DFT results

Formula & Symmetry & Functional & Remark & Top optical phonon [cm⁻¹] \\
\hline
Hf$_{2}$ZrCo$_{4}$Ge$_{2}$Si$_{2}$ & Immm, #71 & PET-OMat-S (machine-learned potential) & without LO-TO splitting & 413 \\
Hg4SnS4Te & R3m & MACE-MPA-0 (machine-learned potential) & without LO-TO splitting & 196 \\
CoNi2Sn3 & P-3m1 & GGA-PBEsol & without LO-TO splitting & 171 \\
InSnCrF$_{6}$ (indium tin chromium fluoride) & P3, #143 & r2SCAN+rVV10 & doubtful; without LO-TO splitting & 543 \\
AlAuB$_{4}$ (aluminum gold boride) & P6/mmm, #191 & MACE-MPA-0 (machine-learned potential) & without LO-TO splitting & 577 \\
RbTlSc$_{2}$S$_{4}$ (rubidium thallium scandium sulfide) & P-6m2, #187 & PET-MAD-S 1.6+D3(BJ) (machine-learned potential) & without LO-TO splitting & 370 \\
intermetallic MnCr$_{6}$Al$_{6}$ & Immm, #71 & PET-OMat-S (machine-learned potential) & without LO-TO splitting & 415 \\
intermetallic NbMnPtAl & F-43m, #216 & GGA-PBEsol & without LO-TO splitting & 289 \\